First-principles data

Within HSE06 hybrid DFT, a neutral As vacancy in KHgAs (P63/mmc) (24-atom cell) is found to have a theoretical E_LUMO − E_HOMO of 0.000 eV.
A neutral Bi vacancy defect (site 2 of 3) in Bi₃SbSTe₅ (P1) (30-atom host supercell) was studied in PBE+D3(BJ) (remark: doubtful: the moment doesn't fit the electron count, so bands are partly filled on this k-mesh), where its theoretical E_LUMO − E_HOMO equals 0.000 eV.
Hf₂TiVO₈ (P2/m) was studied in HSE06 hybrid DFT, where its theoretical E_LUMO − E_HOMO equals 2.842 eV and its maximum atom-resolved spin moment equals 1.019 μB.
Within PBE0@PBE, neutral Ge on the S site (next to 1 Ge and 2 Sn) in SnGe₃S₂Se₂ (Pm) (32-atom host supercell) is found to have a theoretical E_LUMO − E_HOMO of 1.012 eV.
chalcopyrite AgInSe2 (I-42d) was studied in DFT (PBE), where its theoretical E_LUMO − E_HOMO equals 0.048 eV.
Within DFT (PBE), Ga₃AlSb₄ (Pm) is found to have a theoretical E_LUMO − E_HOMO of 0.000 eV.
Within HSE06 hybrid DFT, neutral Mg on the Co site in MgCoGeO₄ (Imma) (28-atom host supercell) is found to have a theoretical E_LUMO − E_HOMO of 3.312 eV, a total spin magnetic moment of the cell of 3 μB and a maximum atom-resolved spin moment of 2.498 μB.
Within rSCAN, Ge substituting for B (next to 3 As and 1 Sb) in B2SbAs (R3m) (1 in 16) is found to have a theoretical E_LUMO − E_HOMO of 0.000 eV.
Within DFT (PBEsol), In at a substitutional site in hexagonal-diamond Ge (1/36 substitution) is found to have a theoretical E_LUMO − E_HOMO of 0.000 eV.
Within DFT (PBE), Pb-site Bi in PbSnSeTe (R3m) (25% Bi substitution) is found to have a theoretical E_LUMO − E_HOMO of 0.000 eV.
Within DFT-LDA, a neutral S vacancy in Ga4Te2SeS (P3m1) (32-atom cell) is found to have a theoretical E_LUMO − E_HOMO of 0.092 eV.
Within optB88-vdW, W-site Nb (site 2 of 4) in W₄SeTe₇ (P3m1) (1/12 substitution) is found to have a theoretical E_LUMO − E_HOMO of 0.000 eV.
Within DFT (PBE), a neutral Ga vacancy defect in In₃GaN₄ (Pm) (32-atom host supercell) is found to have a theoretical E_LUMO − E_HOMO of 0.172 eV.
TiSn₃S₆Se₂ (Cm) was studied in DFT (PBEsol), where its theoretical E_LUMO − E_HOMO equals 0.147 eV.
Within DFT (PBE), Si-site P (site 4 of 6) in GeSi₃ (Cm) (16.7% P substitution) is found to have a theoretical E_LUMO − E_HOMO of 0.000 eV.
Within DFT (PBEsol), a neutral Ge vacancy defect (site 4 of 6) in SnSi₅Ge₆ (P3m1) (36-atom host supercell) is found to have a theoretical E_LUMO − E_HOMO of 0.000 eV.